DFT results

| Compound | Symmetry | Case | Functional | Remark | Result |
|---|---|---|---|---|---|
| CdHgSTe | Pmm2 | -0.8% biaxial strain in the (001) plane | DFT-PBEsol | - | E_strained − E_unstrained 0.508 meV per atom; average of the two in-plane principal stresses (tension taken as positive) -0.348 GPa |
| AuILi2 | #225 | - | DFT-HSE06 | - | calculated E_g^dir 0.308 eV |
| CN5Ta6 | #38 | - | PET-MAD-S 1.6 (machine-learned potential) | - | incompressibility 272 GPa |
| CuNbZn | #63 | - | DFT-r2SCAN | - | cell volume per atom 14.4 Å³/atom |
| AlAs2Ga2P | #156 | - | PET-OMat-S (machine-learned potential) | - | c44 36.20 GPa; ν (Hill average) 0.242; theoretical Vickers hardness (H_v, empirical model) 6.246 GPa; polycrystalline longitudinal sound velocity 5.362 km/s; S-wave velocity of the polycrystalline material 3.127 km/s; θ_D^el 364.6 K |
| GaN5Sc4 | #71 | - | DFT (LDA) | doubtful: the gap is so narrow that the bands may be inverted | CBM effective mass 0.27 m0 |
| Al2In | #139 | - | DFT-PBEsol | - | cell volume per atom 19.4 Å³/atom |
| GeNiO6Y2 | #148 | - | DFT-HSE06 | - | frequency of the lowest Γ-point optical mode (negative values denote imaginary frequencies) 76.81 1/cm |